DFT results

GGA-PBE run on HfC (hafnium carbide) (I4/mmm, no. 139), neutral V_Hf, (001)-oriented, in-plane biaxial strain of -0.8%, supercell size 32 atoms finished: density of states within about 0.4 eV of the Fermi level = 0.250 states/eV per atom